A neutral F interstitial in Tl2VF6 (space group Fm-3m) (36-atom cell, from the pure elements) was studied in r²SCAN+rVV10 (remark: doubtful: the reference from which the result counts may be unsound), where its E_form equals -0.17 eV.

A neutral selenium monovacancy (site 2 of 7) in HfSe7Te3Zr4 (space group P3m1, trigonal) (45-atom supercell, elemental reference states) was studied in r²SCAN+D3(BJ), where its E_form equals 4.14 eV.

Within GGA-PBEsol, a neutral tellurium monovacancy (next to 3 Au, 2 Ba and 1 La) in AuBaLaTe3 (space group P21/m, monoclinic) (24-atom supercell, elemental reference states) is found to have an E_form of 1.75 eV.

Within PET-MAD-S 1.6 (machine-learned potential), a neutral Sr vacancy in Sr3MgY3S8 (space group R-3m) (30-atom cell, from the pure elements) is found to have an E_form of 2.76 eV.